DFT results

Calculations on LiVS2 (lithium vanadium disulfide) (R-3m) with an independent-particle absorption spectrum (r²SCAN+rVV10, shifted to HSE06's gap) yield a limiting solar efficiency of a film 30 nm thick of 22.4 %, a theoretical height of the onset of absorption above the band gap of 0.07 eV, a birefringence at 589 nm of 1.120 and a refractive index at 589 nm of 2.69.